Calculated properties

rhombohedral Ce2PTe [R-3m] was studied in DFT (PBE), where its volume equals 28.2 Å³ per atom.

Within r²SCAN+rVV10, orthorhombic Sr2Lu2S5 [Amm2] is found to have a mass that the first step gives off as S of 2.8 %.